Calculated properties

## MgBe<sub>2</sub>Se<sub>3</sub> (Cc, #9), substitutional S impurity at the Se site (S<sub>Se</sub>) (next to 3 Be and 1 Mg), S doping level: 4.17%
DD-RSH-CAM results
remark: doubtful: the cell may not be fully relaxed
calculated widest gap in the density of states around E<sub>F</sub>: 4.153 eV
calculated E<sub>LUMO</sub> − E<sub>HOMO</sub>: 4.153 eV

## BaYZn2Ge2 (P-3m1), (11-20) surface, 4.2 Å film
rev-vdW-DF2 results
remark: doubtful: it includes the strain energy of another functional's geometry
surface energy: 1.01 J m-2

## Cu2Sb-type MnAlGe (P4/nmm), Bi substituting for Ge, 1 in 8
hybrid DFT (HSE06) results
DOS within ~0.4 eV of E<sub>F</sub>: 0.308 states/eV per atom
spin polarization near E<sub>F</sub>: -16.28 %
net μ<sub>spin</sub> per cell: 29.73 Bohr magnetons
largest on-site spin moment: 3.992 Bohr magnetons

## BiTaO<sub>4</sub>(010) (Cm, #8), 7.9 Å slab
SCAN results
remark: doubtful: it includes the strain energy of another functional's geometry
surface energy: 0.57 J m-2

## ordered Hf<sub>0.375</sub>Zr<sub>0.625</sub>N (P-1, #2), substitutional C impurity at the N site (C<sub>N</sub>) (site 2 of 4), 1 of 16 replaced
hybrid DFT (HSE06) results
remark: doubtful: it includes the strain energy of another functional's geometry
substitution energy: 1.17 eV

## Sr<sub>12</sub>Ag<sub>2</sub>MgIn (Cmmm, #65)
DFT (r2SCAN) results
density ρ: 3.317 g cm⁻³
mean nearest-neighbour (NN) spacing: 3.610 angstrom
unit-cell parameter a: 8.164 angstrom
b-axis lattice constant: 21.06 angstrom
unit-cell parameter c: 8.189 angstrom
mean In–neighbor distance (8 nearest neighbors): 3.439 angstrom

## Cr3Ni3C2N2 (Cm)
DFT (LDA) results
DOS within ~0.4 eV of E<sub>F</sub>: 0.786 states/eV per atom
largest on-site spin moment: 0.000 Bohr magnetons

## zircon-type BiVO<sub>4</sub>(100), 3.7 Å slab
DFT (r2SCAN) results
surface energy: 0.41 J m-2